Simulation summary

formula; symmetry; case; theory; remark; result
amorphous HfO2 with 6.7 OH per nm², after replacing 5.0 OH per nm² by Br; -; reaction OH(surface) + HBr(g) → Br(surface) + H2O(g), 1.20 nm² cell; rev-vdW-DF2//r2SCAN+rVV10; "not checked against measurements; a rebuilt layer, which a real surface needn't reach; one patch of a glass that a learned potential made"; "mean reaction energy (from zero up to this coverage) -0.23 eV; mean reaction energy (from 3.3 per nm² up to this coverage) 0.12 eV"
clean (110)-oriented RuAl surface; -; "surface Ru atom (bonded to H, 6 Al and 4 Ru; level with the adsorbate-free surface's top heavy atom; one of 2 alike) beside intact adsorbed Zr(NMe2)4, coverage 1.00 per nm²"; RPBE ΔSCF on r2SCAN+rVV10 geometries; its lab check passed, but had no case like this; core-level Ru 3d5/2 binding-energy shift (relative to the substrate's own line) -0.12 eV
CH₂CH* → CH₂* + CH* on W(110); -; -; optB88-vdW//rev-vdW-DF2; not checked against measurements; reaction energy (each species adsorbed separately) -0.61 eV
an α-In2Se3-type monolayer of In2Se3; -; at -2% biaxial strain, in a form with sixfold metals and the middle anion moved towards a lower metal, on the polar form's lattice; LDA; not checked against measurements; energy relative to the polar form -69.30 meV per 5-atom cell
oxygen-doped wurtzite AlN (6.25% of the anion sites) with 2.08% compensating cation vacancies; -; (0001) film at +3% biaxial strain, Al47N45O3 cell; r2SCAN+rVV10; not checked against measurements; "static permittivity perpendicular to c (at fixed strain) 8.07; static permittivity along c (at fixed strain) 10.18"
carbon at the Σ7 (111) twist boundary in face-centered cubic copper; -; one solute atom per 1.16 nm²; RPBE; only its sign in r2SCAN was checked against measurements; Rice-Wang change in the work of separation per solute atom (negative if embrittling) (solute left where the cleavage finds it) 0.67 eV
Σ7 (21-30)[0001] symmetric tilt grain boundary in hcp Zr; -; -; r2SCAN; not checked against measurements; work of cleaving the perfect crystal on the boundary's planes 3.62 J/m²
loss of Cl⁻ from AsO₂Cl on gas-phase electron attachment to leave neutral AsO₂; -; -; r2SCAN-D4//ωB97X-D3(BJ); not checked against measurements; thermochemical threshold energy at 0 K -1.00 eV
diamond cubic Si; Fd-3m; interstitial F next to interstitial F, in its lowest form at each charge; DD-r2SCAN; the pair may not be bound; "relaxation volume (charge +2, Fermi level at the valence band top) 25.5 Å³; relaxation volume (charge +2, Fermi level at the conduction band bottom) 20.1 Å³; slope of the formation energy with tensile biaxial strain in the (001) plane (charge +2, Fermi level at the valence band top, minimum over orientations) -201 meV/%; slope of the formation energy with tensile biaxial strain in the (001) plane (charge +2, Fermi level at the valence band top, maximum over orientations) -198 meV/%; slope of the formation energy with tensile strain under uniaxial stress along [110] (charge +2, Fermi level at the valence band top, minimum over orientations) -169 meV/%; slope of the formation energy with tensile strain under uniaxial stress along [110] (charge +2, Fermi level at the valence band top, maximum over orientations) -16 meV/%"
SiH3(NMe2) adsorbed on α-cristobalite SiO2(101) with 4.9 Si-CH3 per nm²; -; coverage 0.61 per nm², intact; HSE06-D3//r2SCAN+rVV10; not checked against measurements; adsorption energy (negative if bound) -0.39 eV
monoclinic-phase (001) HfO₂ on top of a-SiO₂; -; "O atom (bonded to 1 Si at 1.69 Å and 2 Hf at 2.06 to 2.15 Å; 1.9 Å from the defect's centre; 0.2 Å into the monoclinic HfO2 from the interface) at an O vacancy (charge 0; 0.2 Å into the monoclinic HfO2 from the interface) in a stack"; HSE06 ΔSCF; "atoms' shifts narrowly missed their lab check; one small model of the interface"; core-level O 1s binding-energy shift (relative to the same atom without the defect) -0.16 eV
Sc/F co-substituted polar orthorhombic Hf₀.₅Zr₀.₅O₂, Sc at 6.25% of the cation sublattice and F at 3.12% of the anion sublattice; -; stress-free, one quasi-random Hf15Zr15Sc2O62F2 cell, lowest unconstrained path found for polarization reversal in 32 formula units; PBEsol; not checked against measurements; switching barrier 49.4 meV per formula unit